According to r2SCAN, the P interstitial in wadsleyite (Mg₂SiO₄) has a change in cell volume induced by one extra phosphorus atom of 32.3 Å³ and a change in total cell magnetisation on addition of one phosphorus atom of 1 μB.
At the r2SCAN+rVV10 level, tetragonal Mg₂Au₃ (space group I4/mmm) shows a V/N of 17.2 Å³ per atom.
According to r2SCAN, monoclinic Sr₃CaAg₄ (space group Pm) has a G of 15 GPa and an E of 38 GPa.
At the r2SCAN level, monoclinic MgAg₆Al₃ (space group P2₁/m) shows a V/N of 16.7 Å³ per atom.
According to r2SCAN, monoclinic Zr₄AsTe₅ (space group C2/m) has a G of 19 GPa and an E of 46 GPa.
According to HSE06, tetragonal ZrSnO₄ (space group I4₁/a) has a computed bandgap energy of 5.04 eV.
Experimentally, Mg3P2 (Ia-3) has a band gap of 1.6 eV (approximate value). According to HSE06, Mg3P2 (space group P-3m1) has a computed bandgap energy of 1.84 eV.
At the LDA level, trigonal Bi₇GaGe₈Te₂₀ (space group P3m1) shows a crystallographic density Dx of 7.48 g cm⁻³ and a ΔE vs. competing phases of 20 meV atom⁻¹.
According to r2SCAN, the orthorhombic ZrPdSb (112) surface (space group Pnma) has a surface energy σ of 1.16 J m⁻².
According to r2SCAN, the P2-type NaCoO₂ (202̄1) surface (treated as non-magnetic) (remark: may be polar) has a surface energy σ of 1.55 J m⁻².
At the r2SCANh level, Mg16Ti7GeO32 (space group C2) shows an enthalpy of formation of -3.11 eV/atom.
At the r2SCAN level, monoclinic Ti₃W (space group P2₁/m) shows a net magnetization of 0.00 Bohr magnetons per atom.
According to r2SCAN, orthorhombic Ho₆Cu₂Al (space group Immm) has a crystallographic density Dx of 8.45 g cm⁻³, a ΔE vs. competing phases of 7 meV atom⁻¹ and a DOS at EF of 0.68 per eV per atom.
At the r2SCAN level, CuHg2GaSe4 (space group I-4) shows a crystallographic density Dx of 6.96 g cm⁻³, a ΔE vs. competing phases of 2 meV atom⁻¹ and an E_coh per atom of 2.64 eV/atom.
At the r2SCAN level, a neutral Hg vacancy in AgCuHgSiS4 (space group I-4) shows a vacancy-induced change in total magnetic moment of 0.00 μB.
At the r2SCAN+rVV10 level, Cu2MgSiS4 (space group Pmn21) shows a G of 31 GPa and an E of 82 GPa.
According to r2SCAN, the Pd interstitial in monoclinic Ga₂Se₃ (remark: with the framework broken) has a binding energy of a single interstitial Pd atom of -0.72 eV.
At the r2SCAN+rVV10 level, hexagonal PdTa₃S₆ (space group P6₃22) (treated as non-magnetic) shows an enthalpy of formation of -1.11 eV/atom.
At the r2SCAN+rVV10 level, ε-InSe (space group P6̄m2) shows a G of 15 GPa and an E of 39 GPa.
According to r2SCAN+rVV10, trigonal Ni₂PdSb₆ (space group P3̄1m) has a crystallographic density Dx of 8.04 g cm⁻³, a ΔE vs. competing phases of 23 meV atom⁻¹, an E_coh per atom of 3.66 eV/atom and a DOS at EF of 0.34 per eV per atom.
According to HSE06, orthorhombic Cr₂SiO₄ (space group Fddd) has an enthalpy of formation of -2.35 eV/atom.
According to the study of doping limits (r2SCAN+rVV10, against HSE06's band edges), monoclinic CdZn₂Se₃ (space group Cc) has an n-type Fermi-level limit below EC of -0.31 eV and a p-type doping limit above the VBM of -0.36 eV.
According to r2SCAN+D4, monoclinic VTe₂I₂ (space group C2/m) has a computed bandgap energy of 0.71 eV.
At the RPBE level, BiIn2Te3 (space group P-3m1) (remark: +0.25 eV on another face) shows a RPBE ΔE_ads(*H) of 0.46 eV.
According to r2SCAN, spinel CdAl₂Se₄ has a G of 28.8 GPa and an E of 76.1 GPa.
At the r2SCAN level, Ba3La2Ti2Nb2O15 (space group P321) (no spin) shows a V/N of 13.5 Å³ per atom.
According to r2SCAN, orthorhombic Ba₂Sr₂Au₃ (space group Cmcm) has a V/N of 35.5 Å³ per atom.
According to r2SCAN+rVV10, Tl2Zn3F8 (space group C2/m) has a V/N of 15.9 Å³ per atom.
According to PET-OMat, by classical dynamics at 300 K, tetragonal SrPr₄Sn₁₅ (space group P4/mmm) (temperature: 1200) has a linear thermal expansion coefficient at room temperature from molecular dynamics with a universal interatomic potential of 20.7 10⁻⁶/K.
According to r2SCAN (on a learned potential's structures, which DFT didn't relax again where its forces were small, with any size correction from that potential's own relaxations), orthorhombic ScVO₄ (space group Cmcm) (ion: Cu, by: interstitial, directions: 1) has an interstitial Cu migration barrier along the lowest-energy path of 1.262 eV.
At the r2SCAN+rVV10 level, Zr3Se3S (space group Cm) (remark: the magnetic order is undecided) shows a net magnetization of 0.05 Bohr magnetons per atom.
According to r2SCAN, the hexagonal Nb₅Si₃B (101̄2) surface (space group P6₃/mcm) has a surface energy σ of 2.38 J m⁻².